| Compound | Symmetry | System | experimental value | Theory | Remark | Result |
|---|---|---|---|---|---|---|
| B8 Fe1 Mn1 | P2/m | - | - | PBE | - | calculated bandgap 0.00 eV |
| Cu2GaAlO4 | P-3m1 | - | - | rSCAN | - | electron effective mass m* 0.55 mₑ |
| diamond (carbon) | - | +2.4% isotropic strain within the (001) plane | unstrained C (diamond, Fd-3m): density = 3.51 g/cm³ (type IIa) | PBEsol | - | volumetric mass density 3.419 g/cm³; mean nearest-neighbour distance 1.559 angstrom; shortest C–neighbor distance in the first coordination shell 1.559 angstrom; longest C–neighbour distance in the first coordination sphere 1.559 angstrom; out-of-plane strain ε_⊥ for the (001) orientation -0.623 % |
| Hf1 Pt1 S4 | P2/m | +2% biaxial (100) strain at constant perpendicular cell length | - | PBE+D3(BJ) | without LO-TO splitting | top zone-centre optical mode 335 cm^-1 |